Simulation summary

* scheelite-type lutetium orthovanadate, (101)-oriented surface, t_film = 9.0 Å: SevenNet-0 (machine-learned potential) surface formation energy 0.9 J/m2
* YAsTe (space group #129): r2SCAN+SOC D(E) averaged from about 0.4 eV below to about 0.4 eV above E_F 0.308 states/eV per atom